First-principles data

| Crystal | Case | Theory | Remark | Quadrupole interaction constant C_Q of the ⁷¹Ga nucleus [MHz] | η<sub>Q</sub> |
|---|---|---|---|---|---|
| low-density amorphous InGaZnO<sub>4</sub> (5.53 g/cm³) | Ga atom (bonded to 5 O; 2.62 Å from the defect) at interstitial H (charge -1; as H on metal; nearest metals Ga at 1.6 Å, Zn at 2.0 Å, Ga at 2.6 Å, Zn at 3.1 Å and In at 3.2 Å) | r²SCAN | such values missed their lab check; a learned potential made the glass; usually not the lowest form at this charge | 19.7 | 0.36 |